According to r²SCAN, a Zr4BiTe3(10-10) slab in P-6m2, #187 has a γ_surf of 0.80 J m⁻². At the PBEsol level, Ta3YN6 in Ia-3, #206 shows a heat of formation of -1.28 eV/atom. At the r2SCAN+rVV10 level, LuTe3 in Cmcm, #63 shows an elastic shear modulus of 25 GPa and an elastic modulus of 63 GPa. At the r²SCAN level, Mn11Ge8 in Pnma, #62 shows a formation energy of the most stable exchange antisite pair of 1.41 eV. According to r2SCAN+rVV10, MoSn7Mg8Cu16Te32 in I-42m, #121 has a bulk elastic modulus of 51 GPa. At the r²SCAN level, a Cu4SrAs2(0001) slab in R-3m, #166 (remark: on (0001), next to Cu and Sr) shows a r²SCAN barrier height Eb for dissociative chemisorption of gaseous H2 of 0.412 eV, a transition-state (TS) energy for H2 splitting at the r2SCAN level of 0.41 eV and a final-state energy for H2 dissociation onto adjacent sites (r2SCAN) of -0.44 eV. According to PBEsol, WZr15Ca16O48 in P-1, #2 has a density ρ of 4.86 g/cm³, a decomposition energy (negative if stable) of 20 meV/atom and a DOS(EF) of 0.08 per eV per atom. According to r²SCAN, a CsCl-type ZnNd(100) slab has a γ_surf of 1.19 J m⁻².